Simulation summary

rVV10 run on ZrTiSe2Te2 (P3m1), -0.5% uniaxial strain along [11-20] finished: average volume per atom = 27.1 Å^3/atom
HSE06 run on Tl2PbI2Cl2 (Cm) finished: average volume per atom = 42.1 Å^3/atom
PET-OMat-S+D3(BJ) (machine-learned potential) run on GaAl3AsSb3 (R3m), +3% uniaxial strain along [1-100] finished: average volume per atom = 27.8 Å^3/atom
LC-ωPBE+SOC run on TlAsTe2 (R3m) finished: average volume per atom = 30.9 Å^3/atom
PBEsol run on Pd4Sn (Cmmm) finished: average volume per atom = 17.0 Å^3/atom
r²SCAN+rVV10 run on WCo3Al2 (P4/mmm) finished: average volume per atom = 11.6 Å^3/atom
PET-MAD-S 1.6 (machine-learned potential) run on stannite Cu2CdSnTe4 finished: average volume per atom = 30.3 Å^3/atom
PBEsol+D3 run on ordered In0.5Al0.5N (R3m), -0.8% biaxial strain in the (10-10) plane finished: average volume per atom = 12.7 Å^3/atom
MACE-MPA-0 (machine-learned potential) run on Rb3CuI2 (Immm), +0.5% biaxial strain in the (001) plane finished: average volume per atom = 49.0 Å^3/atom
HSE06 run on TaRuN (P4/nmm) finished: average volume per atom = 11.8 Å^3/atom
SevenNet-0 (machine-learned potential) run on Ta2WO8 (Cm), +1.5% biaxial strain in the (001) plane finished: average volume per atom = 14.6 Å^3/atom
EAM (force field) run on W2AuPd3 (Pmm2), +2.4% uniaxial strain along [001] finished: average volume per atom = 16.5 Å^3/atom